{"formula": "Rh3Te8", "sg": "#148", "case": "-2.25% [1-100] uniaxial strain, lateral dimensions fixed", "xc": "PET-OMat-S (machine-learned potential)", "energy relative to the unstrained cell [meV/atom]": 3.960, "uniaxial stress, positive in tension [GPa]": -2.381}
{"formula": "AgSn2AsBr2", "sg": "#187", "case": "with the lattice vectors of KSn2AsBr2", "xc": "DFT-PBEsol", "mean distance to the nearest neighbour [Å]": 2.982, "mean distance from the Ag site to its 6 nearest neighbours [Å]": 2.999}